Calculated properties

crystal & space group & functional & remark & result & measured \\
\hline
C$_{16}$H$_{32}$Cl$_2$Ga$_2$N$_2$O$_2$ & P$\bar{1}$ & r²SCAN+rVV10 & - & conduction-band density-of-states effective mass 8.4 m₀; electron effective density of states (Nc) at 300 K 6.1e+20 cm⁻³; CB1–CB2 separation 0.14 eV; effective hole mass 12 m₀; effective hole mass for density of states calculations 10 m₀; N$_v$ at 300 K 8.3e+20 cm⁻³ & - \\
Hf$_4$C$_2$SeS & P$\bar{6}$m2 & r2SCAN & - & formation energy from the elements -1.40 eV per atom & - \\
Sr$_2$Co$_3$ & P$\bar{3}$m1 & r²SCAN+rVV10 & - & N_4d(E$_F$) of Sr in states/(eV·Sr atom) 0.55; N_3d(E$_F$) of Co in states/(eV·Co atom) 0.36 & - \\
YRu4Sn6 & I-42m & r2SCAN & - & formation energy from the elements -0.33 eV per atom & - \\
Rh2O3 & Pbcn & r2SCAN & - & energy above hull (E$_{hull}$) 0.0 meV per atom; cohesive energy per atom 4.77 eV per atom; ρ 8.31 g/cc & density 8.35 g/cm³ (high-pressure orthorhombic, X-ray density) \\
YAm$_2$O$_6$ & Immm & r2SCAN & - & ratio of absorption cross-section to particle volume for a small sphere suspended in water at wavelengths of 400 to 700 nm 11 μm²/μm³; ratio of absorption cross-section to particle volume for a small sphere suspended in water at wavelengths of 700 to 1350 nm 17 μm²/μm³ & - \\
Ti$_2$WP$_2$ & P4/mbm & r2SCAN & - & colour parameter L* 79; a* 2; b* value 9; chroma (C*$_{ab}$) 9 & - \\
AgCuRe$_2$O$_8$ & C2/m & r²SCAN+rVV10 & - & conduction-band effective mass 2.20 m₀ & - \\
BaSeF$_6$ & R$\bar{3}$m & r2SCAN & - & energy separation ΔE to the next valence band 2.32 eV & - \\
HfTaAu & P4/nmm & r2SCAN & metallic, and in good metals electrons carry most of the heat & carrier thermal conductivity at 300 K according to the Wiedemann–Franz law 21 W/m-K; K/G 2.47; longitudinal sound velocity 3.96 km s⁻¹; transverse sound velocity 2.03 km s⁻¹; v$_m$ 2.27 km s⁻¹; Debye temperature 254 K; κ$_L$,min 0.63 W/m-K & - \\
CrRh5Pt6 & Immm & r2SCAN & - & number of 3d electrons per chromium atom in filled states 4.9; normalized first moment of the occupied Cr 3d projected density of states about E$_F$ -2.31 eV; number of 4d electrons per rhodium atom in filled states 8.2; normalized first moment of the occupied Rh 4d projected density of states about E$_F$ -2.78 eV; number of 5d electrons per platinum atom in filled states 8.9; normalized first moment of the occupied Pt 5d projected density of states about E$_F$ -3.87 eV & - \\
HgGeAsBr & P3m1 & r²SCAN+rVV10 & - & energy separation ΔE to the next valence band 0.23 eV & - \\
SrSc$_2$(SeO$_3$)$_4$ & P$\bar{1}$ & r2SCAN & - & distance between the nearest selenium and oxygen atoms 1.68 Å; distance between the nearest scandium and oxygen atoms 2.05 Å; distance between the nearest strontium and oxygen atoms 2.54 Å & - \\
Na2YSbSe4 & P2/m & r²SCAN+rVV10 & - & conduction-band density-of-states effective mass 0.55 m₀; electron effective density of states (Nc) at 300 K 1e+19 cm⁻³; CB1–CB2 separation 0.76 eV; effective hole mass 0.47 m₀; effective hole mass for density of states calculations 0.64 m₀; N$_v$ at 300 K 1.3e+19 cm⁻³ & - \\
sodium copper ruthenium chloride (NaCu2RuCl8) & P-1 & r²SCAN+U+rVV10 & - & average Bader charge of Na 0.89 e; average Bader charge of Cu 0.82 e; average Bader charge of Ru 1.42 e; average Bader charge of Cl -0.49 e & - \\
K$_2$AgAsO$_4$ & I$\bar{4}$ & r2SCAN & - & calculated VBM–CBM gap 2.09 eV & - \\
Y2BiF11 & Ibam & r2SCAN & - & formation energy from the elements -3.32 eV per atom & - \\
BaMg$_2$PdZn & P4/mmm & r2SCAN & - & interband part of Im ε(ω) at a photon energy of 0.5 eV 23; interband part of Im ε(ω) at a photon energy of 0.75 eV 10; interband part of Im ε(ω) at a photon energy of 1 eV 6.3; interband part of Im ε(ω) at a photon energy of 1.25 eV 8.9; interband part of Im ε(ω) at a photon energy of 1.5 eV 11; interband part of Im ε(ω) at a photon energy of 2 eV 13 & - \\
SrYAgTe$_3$ & P2$_1$/m & r²SCAN+rVV10 shifted to the HSE06 gap & - & calculated absorption onset relative to the band gap 0.61 eV; energy at which direct absorption first reaches 10 per micrometre 2.84 eV; direct optical absorption coefficient α at λ = 589 nm 1.5 per μm; photovoltaic efficiency limit of a 0.5 μm film from direct optical transitions 16.6 % & - \\
CsPrP$_4$O$_{12}$ & P2$_1$ & r²SCAN shifted to the HSE06 gap & 4f levels left out & energy at which direct absorption first reaches 1 per micrometre 7.76 eV; calculated absorption onset relative to the band gap 0.60 eV; energy at which direct absorption first reaches 10 per micrometre 7.90 eV; direct optical absorption coefficient α at λ = 589 nm 0.00 per μm; photovoltaic efficiency limit of a 0.5 μm film from direct optical transitions 0.0 % & - \\
Y$_2$AgZn$_3$Ga$_4$ & P$\bar{4}$m2 & r2SCAN & - & bulk modulus B 88 GPa & - \\
Ta$_3$CuAl$_2$C & Fd$\bar{3}$m & r2SCAN & - & density of states at the Fermi level with spin-orbit coupling 0.32 per eV per atom; E$_{coh}$ with spin-orbit coupling 6.43 eV per atom & - \\
Ti5Si3N & P63/mcm & r2SCAN & - & N(E$_F$) 0.43 per eV per atom & - \\
C8H18N12 & P-1 & r²SCAN + spin-orbit coupling & - & spin-orbit-induced spin splitting in the valence band 0.00 meV; VB spin-splitting coefficient α 0.00 eV Å; conduction-electron spin splitting 0.00 meV; linear spin-splitting coefficient of the conduction band 0.00 eV Å & - \\